First-principles data

Crystal & Symmetry & System & Method & Remark & Result \\
\hline
amorphous Ga-Zn oxide (Ga:Zn = 2:1) & - & Ga atom (bonded to 4 O; 1.85 Å from the defect) at an O vacancy (charge +2; the missing O was bonded to 2 Ga and 1 Zn; nearest metals Ga at 1.9 Å, Ga at 2.0 Å, Zn at 2.0 Å, Zn at 3.2 Å and Ga at 3.3 Å) & LAK on r2SCAN geometries & such values missed their lab check; a learned potential made the glass; includes a lasting rearrangement of the glass & NQCC C_Q for Ga-71 -15.1 MHz \\
amorphous Al2O3 between TiN(001) electrodes & - & O vacancy (2.2 Å into the amorphous Al2O3 from the electrode's outer plane; nearest its centre are Al at 1.6 Å, Al at 1.9 Å and Al at 2.0 Å) in a stack & PBEsol on r2SCAN geometries & atoms' shifts narrowly missed their lab check; one small model of the interface; the stack has a lower, rebuilt form & defect-induced initial-state Al 2p core-level shift for one atom 1.6 Å from the defect center -0.07 eV; defect-induced initial-state Al 2p core-level shift for one atom 1.9 Å from the defect center -0.02 eV; defect-induced initial-state Al 2p core-level shift for one atom 2.0 Å from the defect center 0.01 eV; defect-induced initial-state Ti 2p core-level shift for one atom 2.2 Å from the defect center -0.07 eV; defect-induced initial-state O 1s core-level shift for one atom 2.4 Å from the defect center 0.26 eV; defect-induced initial-state O 1s core-level shift for one atom 2.6 Å from the defect center 0.06 eV \\
monoclinic HfO₂ & - & lanthanum–copper defect pair (La_Hf–Cuᵢ), μ_tot(q = 0) = 0 μB, μ_tot(q = -1) = 1 μB, q = 0 in a metastable atomic configuration & HISS & one charge is never the lowest (negative U); the host also self-traps holes; such values missed their lab check & free-to-bound emission linewidth at 0 K (hole capture in charge state -1) 0.57 eV \\
hexagonal La2O3 & P-3m1 & Sn on La's site, charge -2, spin 1/2, about C1 symmetry, nucleus: La with 7 O at 2.32 to 2.81 Å, 4.03 Å from the atom with the most spin, mean of 2 alike & HSE06 & this charge is never the stable one; the isotropic part lacks core polarization & lanthanum-139 principal hyperfine constant closest to zero 14.1 MHz; ¹³⁹La A-tensor principal component (intermediate in magnitude) 14.4 MHz; eigenvalue of the ¹³⁹La hyperfine interaction tensor with the largest absolute value 21.2 MHz \\
W & Im3̄m & ordered alloy formed by replacing 1 out of every 16 W atoms with S, electrically neutral P4mm cell of W₁₅S, tensile test along [100], fully relaxed apart from the imposed strain & RPBE & the cell distorts with no load, and only one orientation of that was followed & tensile stress (true) at 11% extension 20.1 GPa; tensile stress (true) at 12.5% extension 19.8 GPa; tensile stress (true) at 15% extension 19.7 GPa \\
Al(dmap)(CH3) adsorbed on Al/Cu-terminated θ-CuAl2(101) & - & dmap: 1-dimethylamino-2-propoxide & RPBE//rev-vdW-DF2 & the same calculation in rev-vdW-DF2 missed its lab check & formation energy relative to Al(s), CH₄(g), H₂O(g), NH₃(g) and H₂(g) 4.72 eV \\
gaseous Ir(SiCl3)Cl2 & - & - & PW6B95-D3(BJ)//ωB97X-D3(BJ) & strong spin-orbit coupling is left out & singlet–triplet energy difference (singlet minus triplet) 15.9 kJ/mol \\
amorphous In-Zn oxide (In:Zn = 5:1) & - & O atom (bonded to 3 In and 1 Zn; 3.84 Å from the defect) at interstitial H (charge -1; as a hydroxyl; nearest metals In at 2.6 Å, In at 2.7 Å, In at 2.7 Å, In at 3.0 Å and In at 3.1 Å) & r²SCAN & not checked against measurements; a learned potential made the glass; it may ionize in a larger cell; metals trap two of the electrons, and in HSE06 such forms are almost never as stable as charge +1; includes a lasting rearrangement of the glass; without the cell's charged background, about 0.2 eV higher per unit of positive charge; with the core hole its sign may differ & O 1s XPS binding energy shift (initial-state approximation) referenced to the mean of all O sites in the defect-free film 0.16 eV; defect-induced initial-state shift in the O 1s binding energy of the same atom 0.09 eV \\
MoP & P6̄m2 & beryllium diffusing by the vacancy mechanism, on the Mo sublattice, in a pair with one Mo vacancy & r²SCAN & a structure wasn't relaxed in its final electronic state & Bader atomic charge of beryllium in the transition-state configuration 1.54 e; local magnetic moment on Be in the transition state 0 μ_B; saddle-point relaxation volume 4.6 Å3; nearest beryllium-phosphorus distance at the transition state 2.26 Å; nearest beryllium-molybdenum distance at the transition state 2.55 Å \\
bare NiSi(010), in the setting Pnma, whose b is the shortest axis & - & Cl atom (in Cl3Nb; bonded to Nb, and to Si of the surface; Cl-Nb 2.54 Å, Cl-surface Si 2.28 Å) of reacted NbCl5 (split into Cl3Nb (on Ni and Si), Cl (on Si) and Cl (on Ni and Si)), coverage 0.89 per nm² & PBEsol ΔSCF on r2SCAN+rVV10 geometries & not checked against measurements; the thin slab distorts; the surface is metastable, as it has a lower form; other products may be lower & ΔEB(Cl 2p3/2) + Φ(adsorbate-free surface), relative to the average over 5 Cl bonded to Nb in gaseous NbCl₅ -2.18 eV \\
the reactant complex of the gas-phase protolysis Si(CH3)2(OH)2 + H2O → Si(CH3)(OH)3 + CH4 & - & singlet & ωB97X-D3(BJ) & - & H-C internuclear distance for the bond formed in going from reactants to products 3.36 Å; Mayer bond order of the H–C bond formed in the reaction 0.00 \\
bare CoSi2(111), ending in a Si-Co-Si trilayer & - & ordered monolayer of the amine C6H7N (R-NH2 → RNH2*, R = phenyl), 4.1 molecules per nm², 2 per cell & optB88-vdW on rev-vdW-DF2 geometries & not checked against measurements; not every molecule is bonded to the surface & energy change per molecule on reaction of the gas with the uncoated surface (negative if energy is released) -1.00 eV \\
m-ZrO₂ & - & gallium–lanthanum defect pair (Ga_Zr–La_Zr), q = -2 & r²SCAN & - & Bader effective charge of an individual O atom at a distance of 4.0 Å from the defect center -1.36 e; Bader effective charge of an individual O atom at a distance of 4.3 Å from the defect center -1.36 e; Bader effective charge of an individual Zr atom at a distance of 4.6 Å from the defect center 2.65 e \\
α-Al₂O₃(0001) (hydroxylated, bridging OH: 15.3 nm⁻²) & - & band of the bend of OH bonded to two Al and Hf (mixed with the bend of OH bonded to two Al; the lower in wavenumber of 2 such; 2 modes per cell) at the reacting site before the step O-H* + (O)2HfCl2* → (O)3HfCl* + HCl (earlier: HfCl4 binds at O-H and loses Cl as HCl, then the grafted group loses Cl as HCl to another O-H), slab model with a cell area of 1.4 nm² & GGA-PBEsol & such values missed their lab check in r2SCAN+rVV10 & intensity-weighted band center in the harmonic approximation 760 cm-1 \\
reaction RuCp2* → Ru(cyclo[CCHCHCHCH])(Cp)* + H* on Ru(0001) precovered with 7.5 CO per nm² & - & periodic surface cell of 1.59 square nanometres & r2SCAN+rVV10//rev-vdW-DF2 & the same calculation in rev-vdW-DF2 missed its lab check on clean surfaces' barriers & forward barrier Ea,fwd, referenced to the adsorbed reactant 0.46 eV; change in transition-state energy from the clean surface, with both energies relative to the gas -0.20 eV \\
gaseous GeH2(CF3) & - & name: dihydrido(trifluoromethyl)germanium & G0W0@ωB97X-D3(BJ)//ωB97X-D3(BJ) & not checked against measurements & ionization energy of occupied level 7, counted from the highest, degenerate levels grouped 15.7 eV; ionization energy of occupied level 8, counted from the highest, degenerate levels grouped 16.8 eV; ionization energy of occupied level 9, counted from the highest, degenerate levels grouped 17.2 eV; ionization energy of occupied level 10, counted from the highest, degenerate levels grouped 17.7 eV; ionization energy of occupied level 11, counted from the highest, degenerate levels grouped 20.0 eV; ionization energy of occupied level 12, counted from the highest, degenerate levels grouped 20.2 eV \\
SiH₂I₂ on Co/Si-terminated CoSi(100) with 8.5 preadsorbed Cl atoms/nm² & - & periodic surface cell of 1.17 square nanometres & optB88-vdW//rev-vdW-DF2 & the same calculation in rev-vdW-DF2 missed its lab check on clean surfaces; the surface itself rearranges; it may split as it lands & adsorption energy ΔE_ads (exothermic negative) -0.56 eV \\
ScAl & Pm-3m & Li migration by the vacancy mechanism, on Al's site, paired with a vacancy of Al & RPBE on r2SCAN geometries & not checked against measurements; the whole cell distorts, so it may depend on the cell's size; an upper bound; activation energies built on it missed their lab check & migration barrier in all three dimensions 2.55 eV; E_saddle,max (solute hops) − E_min (solute–vacancy pair) 1.78 eV \\
cluster of 6 Sn atoms on Si(111) terminated by a single H on each top Si atom & - & lowest-energy isomer identified, without surface reaction & r2SCAN+rVV10 & this method missed its lab check; the intact adatom is only metastable; rests on an intact structure that is metastable against reacting with the surface & detachment energy of one atom to an isolated adatom 2.82 eV \\
HfZrO4 & Pc & La on Zr's site next to Y on Hf's site, an ordered alloy, in its lowest form at each charge & DD-r2SCAN & the pair may not be bound; not checked against measurements & V_rel (q = -2, EF = VBM) 21.9 Å3; ΔV_rel (q = -2, EF = EC) 17.6 Å3; change in formation energy per unit tensile biaxial strain in the (001) plane for charge state -2 with the Fermi level at the valence band maximum -405 meV/%; formation energy change per unit tensile strain under [100] uniaxial stress, q = -2, EF at the valence band maximum -65 meV/% \\
the reaction RhCl(PF3)2* → RhCl(PF3)* + PF3* on Rh(211) precovered with 7.9 O per nm² & - & 1.78 nm² cell & harmonic transition-state theory on optB88-vdW//rev-vdW-DF2 & the same calculation in rev-vdW-DF2 missed its lab check on clean surfaces' barriers; the barrier may be far too high, as the path may not begin at the reactant's lowest pose; the layer rearranges into a higher form than its reference, and a lower one may exist; may be too fast, as any rise to the separated fragments isn't counted & log10 of the probability of reaction per impinging gas molecule at 300 °C, provided the layer does not block it 0.0 \\
Ni & Fm-3m & free-standing 0.56 nm diameter [111] nanowire, 14 atoms per repeat & RPBE on rescaled PBEsol geometries & a lower magnetic state may have been missed & electronic density of states at the Fermi energy, N(EF) 2.26 states/(eV atom) \\
InGaZnO₄ (amorphous, quench rate = 3 K/ps) & - & O atom (bonded to 3 In and 1 Ga; 2.96 Å from the defect) at an O vacancy holding one H (charge -1; as H on metal; the missing O was bonded to 2 In and 1 Zn; nearest metals In at 1.8 Å, In at 1.9 Å, Zn at 2.2 Å, Ga at 3.3 Å and Zn at 3.5 Å) & r²SCAN & such values missed their lab check; a learned potential made the glass; it may ionize in a larger cell; metals trap two of the electrons, and in HSE06 such forms are almost never as stable as charge +1 & ¹⁷O quadrupolar coupling constant C_Q -1.82 MHz; electric-field-gradient (EFG) asymmetry η 0.77 \\
(V_S + F) near the interface of monolayer MoS₂ with an overlying amorphous HfO₂ film & - & interface 1, 1.5 Å deep in the monolayer MoS₂ & HSE06+D3(BJ) & one site in one model; this method missed its lab check & thermodynamic charge transition level ε(+1/0) relative to the valence band maximum of monolayer MoS₂ 1.28 eV; thermodynamic charge transition level ε(0/-1) relative to the valence band maximum of monolayer MoS₂ 2.02 eV \\
amorphous Ga-Zn oxide (Ga:Zn = 5:1) & - & O atom (bonded to 3 Ga; 3.60 Å from the defect) at interstitial H (charge -1; as a hydroxyl; nearest metals Ga at 2.3 Å, Ga at 2.4 Å, Ga at 2.6 Å, Ga at 2.7 Å and Zn at 3.1 Å) & r²SCAN & such values missed their lab check; a learned potential made the glass; metals trap two of the electrons & ¹⁷O quadrupolar coupling constant C_Q 6.25 MHz; electric-field-gradient (EFG) asymmetry η 0.79 \\
H₂O₂-induced oxidation in water of the Ge–Si linkage in a GeH₂(SiH₃)–SiH₃ cluster representing SiGe & - & no additional explicit waters, 1 M etchant, concerted oxidation & ωB97M-V/C-PCM//B3LYP-D4 & this method missed its lab check; the change with temperature is unreliable; ωB97M-V's barriers for Ge and SiGe are far above those from measured etch rates & log10 of the pseudo-first-order Eyring rate constant per bond in s⁻¹ at 80 °C and 1 mol/L etchant -13.2 \\
Aurivillius-phase SrBi2Ta2O9 & Cmc21 & Si on Sr's site, with the pure elements as reservoirs & rev-vdW-DF2 with HSE06 band edges & not checked against measurements & formation energy (EF = Eg/2) 2.08 eV; equilibrium charge state for a mid-gap Fermi level 2 e \\
unpassivated, adsorbate-free Si(001) surface, 2×1 & - & reaction C (second layer) + Si (top layer) → C (top layer) + Si (second layer) (direct exchange between the top two layers; the two bonded atoms swap places directly, with no adatom or vacancy to help), 2.36 nm² simulation cell & r2SCAN+rVV10 & not checked against measurements; a bare dimer is flat rather than buckled in some state; a structure isn't fully relaxed; its electronic state is in doubt; the reference surface relaxed to a lower form & activation energy 1.84 eV \\
bimolecular gas-phase abstraction step CH₃ + Pt(CH₃)₂(CO)₂ → CH₄ + Pt(CH₂)(CH₃)(CO)₂ & - & - & PBE0-D3(BJ)//ωB97X-D3(BJ) & the same calculation in ωB97M-V missed its lab check on activation energies & doublet TS enthalpy relative to isolated reactants (T = 298 K) 29.8 kJ/mol \\
a-GaZnO (Ga:Zn = 1:1) & - & O atom (bonded to 1 Ga and 3 Zn; 3.13 Å from the defect) at an O vacancy holding two H (charge +2; as one H on metal and a hydroxyl; the missing O was bonded to 2 Ga and 1 Zn; nearest metals Ga at 1.7 Å, Ga at 1.9 Å, Zn at 2.3 Å, Zn at 2.7 Å and Ga at 3.4 Å) & HSE06 on r2SCAN geometries & such values missed their lab check; a learned potential made the glass & ¹⁷O quadrupolar coupling constant C_Q 1.97 MHz \\
perovskite-phase BaTiO₃ with La occupying 2 of the Ba sites and Sc occupying 2 of the Ti sites in 8 formula units & - & space group Cm, single quasi-random configuration, relaxed stress-free cell & GGA-PBEsol & not checked against measurements & lowest Γ-point optical phonon frequency (40-atom cell, no LO-TO splitting) 36 cm-1; maximum zone-center optical frequency ω_max for the 40-atom cell excluding LO-TO splitting 781 cm-1 \\
Si monovacancy near the interface between Si₂N₂O and Si(001) & - & 2.3 Å inside the Si as measured from interface 1, site with 4 bonds to Si, EF = 0 (VBM of Si), relative to elemental Si & r²SCAN & one site in one model; a nearby site is lower; a lower state of another sort isn't counted; not checked against measurements & defect formation energy in charge state -1 4.22 eV \\